Within rev-vdW-DF2, Pd3TiTeSe7 [Cm] (fixed Pt3TiTeSe7 cell) is found to have a theoretical band gap of 0.00 eV.